Computed values

- Fe2MnPt (space group Fm-3m, No. 225): r2SCAN E_f -0.1 eV atom⁻¹